cubic RhMgSb(110) slab (space group F4̄3m, #216), slab thickness = 8.7 Å by HSE06 (remark: doubtful: it includes the strain energy of another functional's geometry) -> surface energy 0.99 J/m²